DFT results

Formula  Symmetry  System  Theory  Remark  Result
Ge6 Se5 Te1  C2/m, No. 12  -  DFT (r2SCAN)  -  shortest bond length from Ge to its first coordination sphere 2.557 Å
C3 Ge3 Si4  Cm, No. 8  -  DFT (r2SCAN)  -  shortest bond length from Ge to its first coordination sphere 1.998 Å; distance from germanium to the furthest atom in its first coordination sphere 2.374 Å
A15 triniobium germanide  -  under biaxial strain of -1.5% in the (111) plane, other dimensions fixed  DFT (r2SCAN)  doubtful: the cells may differ in a second way, such as a distortion that only some of them made, so their differences needn't come from the stated change  shortest bond length from Ge to its first coordination sphere 2.841 Å; distance from germanium to the furthest atom in its first coordination sphere 2.854 Å
Ge1 Se3  P21/m, No. 11  -  r2SCAN+rVV10  -  shortest bond length from Ge to its first coordination sphere 2.611 Å; distance from germanium to the furthest atom in its first coordination sphere 3.046 Å
Ge4 Ni1 Pd2 Pt1  Pm, No. 6  -  DFT (r2SCAN)  -  shortest bond length from Ge to its first coordination sphere 2.413 Å; distance from germanium to the furthest atom in its first coordination sphere 2.881 Å
Ge4 Se1 Te3  Pm, No. 6  -  hybrid DFT (HSE06)  -  shortest bond length from Ge to its first coordination sphere 2.595 Å; distance from germanium to the furthest atom in its first coordination sphere 3.432 Å
Ge5 N8 Si1  Pm, No. 6  -  hybrid DFT (HSE06)  -  shortest bond length from Ge to its first coordination sphere 1.815 Å; distance from germanium to the furthest atom in its first coordination sphere 1.863 Å